Computed values

r²SCAN+D3(BJ)-ATM gives substitutional Sr on the K site in orthorhombic K2TiO3 (space group Cmcm) (1 out of 12) a total spin moment per cell of 1 μB and a largest local magnetic moment (spin contribution) of 0.470 μB.
GGA-PBEsol gives substitutional Mo on the Ta site (site 2 of 2) in monoclinic LuScTa2O8 (space group P2) (1 out of 4) a total spin moment per cell of 1 μB and a largest local magnetic moment (spin contribution) of 0.776 μB.